First-principles data

Crystal  Case  Method  Remark  Result
amorphous Ga-Zn oxide (Ga:Zn = 2:1)  Ga atom (bonded to 4 O; 3.60 Å from the defect) at an O vacancy holding one H (charge +1; as H on metal; the missing O was bonded to 3 Ga; nearest metals Ga at 1.6 Å, Ga at 2.2 Å, Ga at 2.7 Å, Zn at 3.2 Å and Ga at 3.5 Å)  r²SCAN  such values missed their lab check; a learned potential made the glass  ⁷¹Ga QCC (C_Q) 17.1 MHz; quadrupolar asymmetry parameter η_Q 0.47
amorphous gallium-zinc oxide (5:1 Ga:Zn)  Ga atom (bonded to 4 O; 3.08 Å from the defect) at an O vacancy with one H 2.4 Å away (charge -1; as H on metal; the missing O was bonded to 3 Ga; the metals nearest to the vacant site are Ga at 1.5 Å, Ga at 1.7 Å, Ga at 2.1 Å, Ga at 3.1 Å and Zn at 3.4 Å)  LAK on r2SCAN geometries  such values missed their lab check; a learned potential made the glass; metals trap two of the electrons  ⁷¹Ga QCC (C_Q) 11.8 MHz
In-Ga-Zn oxide (amorphous, 2:3:1 metal atomic ratio)  Ga atom (bonded to 5 O; to 6 O without the defect; 2.51 Å from the defect) at an O vacancy holding two H (charge +2; as one H on metal and a hydroxyl; the missing O was bonded to 1 In and 2 Ga; nearest metals Ga at 1.9 Å, In at 2.1 Å, Ga at 2.5 Å, In at 3.1 Å and Ga at 3.5 Å)  r²SCAN  such values missed their lab check; a learned potential made the glass; the sign means little, as η is near 1  ⁷¹Ga QCC (C_Q) 22.6 MHz; quadrupolar asymmetry parameter η_Q 0.99
amorphous In-Ga oxide (In:Ga = 1:1)  Ga atom (bonded to 4 O; 2.85 Å from the defect) at an O vacancy with one H 2.5 Å away (charge -1; as H on metal; the missing O was bonded to 3 In; the metals nearest to the vacant site are In at 1.6 Å, In at 1.9 Å, In at 2.2 Å, Ga at 3.2 Å and In at 3.5 Å)  r²SCAN  such values missed their lab check; a learned potential made the glass; metals trap two of the electrons, and in HSE06 such forms are almost never as stable as charge +1; the sign means little, as η is near 1  ⁷¹Ga QCC (C_Q) -19.9 MHz; quadrupolar asymmetry parameter η_Q 0.95
Ga2O3 in the amorphous state  Ga atom (with a share of the trapped electrons; neighbours O at 1.87, 1.89 and 1.96 Å; nearest metal Ga at 2.49 Å; 1.41 Å from the defect) at an O vacancy (charge 0; the missing O was bonded to 2 Ga; nearest metals Ga at 1.4 Å, Ga at 1.6 Å, Ga at 2.7 Å, Ga at 3.6 Å and Ga at 3.6 Å)  r²SCAN  such values missed their lab check; a learned potential made the glass  ⁷¹Ga QCC (C_Q) 24.2 MHz; quadrupolar asymmetry parameter η_Q 0.59
amorphous indium-gallium oxide (1:5 In:Ga)  Ga atom (bonded to 4 O; 3.07 Å from the defect) at an O vacancy (charge 0; the missing O was bonded to 4 Ga; nearest metals Ga at 1.9 Å, Ga at 1.9 Å, Ga at 2.4 Å, Ga at 2.8 Å and Ga at 3.1 Å)  r²SCAN  such values missed their lab check; a learned potential made the glass; includes a lasting rearrangement of the glass; the sign means little, as η is near 1  ⁷¹Ga QCC (C_Q) 19.6 MHz; quadrupolar asymmetry parameter η_Q 0.99
amorphous gallium-zinc oxide (1:2 Ga:Zn)  Ga atom (bonded to 5 O; 3.25 Å from the defect) at an O vacancy holding one H (charge +1; as H on metal; the missing O was bonded to 1 Ga and 2 Zn; nearest metals Ga at 1.7 Å, Zn at 1.9 Å, Zn at 3.3 Å, Zn at 3.3 Å and Ga at 3.3 Å)  LAK on r2SCAN geometries  such values missed their lab check; a learned potential made the glass; the sign means little, as η is near 1  ⁷¹Ga QCC (C_Q) -26.9 MHz
amorphous gallium-zinc oxide (1:1 Ga:Zn)  Ga atom (bonded to 4 O; 3.54 Å from the defect) at interstitial H (charge -1; as H on metal; nearest metals Zn at 1.6 Å, Zn at 2.2 Å, Zn at 2.4 Å, Zn at 2.8 Å and Ga at 2.8 Å)  HSE06 on r2SCAN geometries  such values missed their lab check; a learned potential made the glass; usually not the lowest form at this charge; includes a lasting rearrangement of the glass  ⁷¹Ga QCC (C_Q) 26.3 MHz
amorphous indium-gallium oxide (1:2 In:Ga)  Ga atom (bonded to 5 O at 1.89 to 1.99 Å), defect-free, melt-quenched sample 6  r²SCAN  such values missed their lab check; a learned potential made the glass; the sign means little, as η is near 1  ⁷¹Ga QCC (C_Q) -11.3 MHz; quadrupolar asymmetry parameter η_Q 1
amorphous gallium-zinc oxide (1:5 Ga:Zn)  Ga atom (bonded to 4 O; 3.87 Å from the defect) at interstitial H (charge -1; as a hydroxyl; nearest metals Zn at 2.5 Å, Zn at 2.5 Å, Zn at 3.3 Å, Zn at 3.4 Å and Zn at 3.6 Å)  r²SCAN  such values missed their lab check; a learned potential made the glass; it may ionize in a larger cell; metals trap two of the electrons, and in HSE06 such forms are almost never as stable as charge +1  ⁷¹Ga QCC (C_Q) 10.7 MHz; quadrupolar asymmetry parameter η_Q 0.61
amorphous InGaZnO4 cooled from the melt at 3 K/ps  Ga atom (bonded to 4 O at 1.82 to 1.88 Å) (the lower in coupling of 2 such), defect-free, melt-quenched sample 6  r²SCAN  such values missed their lab check; a learned potential made the glass; the sign means little, as η is near 1  ⁷¹Ga QCC (C_Q) 10.6 MHz; quadrupolar asymmetry parameter η_Q 0.94
In-Ga-Zn oxide (amorphous, 3:2:1 metal atomic ratio)  Ga atom (bonded to 5 O; 3.80 Å from the defect) at an O vacancy with one H 2.9 Å away (charge -1; as H on metal; the missing O was bonded to 1 In, 1 Ga and 2 Zn; the metals nearest to the vacant site are Ga at 1.7 Å, In at 1.9 Å, Zn at 2.2 Å, Zn at 2.3 Å and In at 3.6 Å)  LAK on r2SCAN geometries  such values missed their lab check; a learned potential made the glass; it may ionize in a larger cell; metals trap two of the electrons, and in HSE06 such forms are almost never as stable as charge +1  ⁷¹Ga QCC (C_Q) 10.5 MHz
amorphous In-Ga-Zn oxide (In:Ga:Zn = 1:3:6)  Ga atom (bonded to 4 O at 1.81 to 1.91 Å), defect-free, quenched sample 5  r²SCAN  such values missed their lab check; a learned potential made the glass; the sign means little, as η is near 1  ⁷¹Ga QCC (C_Q) 17.7 MHz; quadrupolar asymmetry parameter η_Q 0.99
amorphous In-Ga-Zn oxide (In:Ga:Zn = 1:4:1)  Ga atom (with a share of the trapped electrons; neighbours O at 1.96, 2.01 and 2.03 Å; nearest metal Ga at 3.11 Å; 1.55 Å from the defect) at an O vacancy (charge 0; the missing O was bonded to 1 In and 3 Ga; nearest metals Ga at 1.5 Å, Ga at 2.0 Å, Ga at 2.4 Å, In at 2.5 Å and Ga at 3.2 Å)  r²SCAN  such values missed their lab check; a learned potential made the glass  ⁷¹Ga QCC (C_Q) -28.3 MHz; quadrupolar asymmetry parameter η_Q 0.58
In-Ga-Zn oxide (amorphous, 1:2:1 metal atomic ratio)  Ga atom (bonded to 4 O; 3.40 Å from the defect) (the higher in coupling of 2 such) at an O vacancy (charge +2; the missing O was bonded to 1 In, 1 Ga and 1 Zn; nearest metals Ga at 1.9 Å, Zn at 2.1 Å, In at 3.0 Å, In at 3.1 Å and In at 3.4 Å)  LAK on r2SCAN geometries  such values missed their lab check; a learned potential made the glass; the structure isn't a minimum in HSE06; includes a lasting rearrangement of the glass  ⁷¹Ga QCC (C_Q) 20.3 MHz
In-Ga-Zn oxide (amorphous, 2:1:2 metal atomic ratio)  Ga atom (with a share of the trapped electrons; neighbours O at 1.92, 1.94 and 1.97 Å; nearest metal Zn at 2.41 Å; 1.82 Å from the defect) at an O vacancy holding one H (charge -1; as H on metal; the missing O was bonded to 1 In, 1 Ga and 1 Zn; nearest metals Ga at 1.8 Å, Zn at 1.9 Å, Zn at 2.5 Å, In at 2.7 Å and Ga at 3.6 Å)  r²SCAN  such values missed their lab check; a learned potential made the glass; it may ionize in a larger cell; metals trap two of the electrons, and in HSE06 such forms are almost never as stable as charge +1  ⁷¹Ga QCC (C_Q) -27.2 MHz; quadrupolar asymmetry parameter η_Q 0.42
amorphous indium-gallium oxide (2:1 In:Ga)  Ga atom (bonded to 5 O; 3.71 Å from the defect) at an O vacancy holding one H (charge +1; as H on metal; the missing O was bonded to 2 In and 2 Ga; nearest metals Ga at 2.0 Å, In at 2.0 Å, In at 2.2 Å, Ga at 2.5 Å and Ga at 3.7 Å)  LAK on r2SCAN geometries  such values missed their lab check; a learned potential made the glass  ⁷¹Ga QCC (C_Q) 11.7 MHz